## germanium ditelluride (001) (C2/c), 14.4 Å film
r2SCAN results
electron affinity: 4.90 eV

## scotlandite (lead sulphite), (010) surface, 10.6 Å film
PBEsol results
electron affinity: 3.05 eV

## Mg2MnSe3 (100) (Imm2), 6.3 Å film
PBEsol results
remark: not the ground state
electron affinity: 4.34 eV

## CdO (P63/mmc), (0001) surface, 11.8 Å film
r2SCAN+rVV10 results
electron affinity: 4.84 eV